Calculated properties

Within r²SCAN, the (110) half-Heusler MgCuSb surface (8.7-Å-thick slab) (remark: doubtful) is found to have a vacuum work function of 3.8 eV.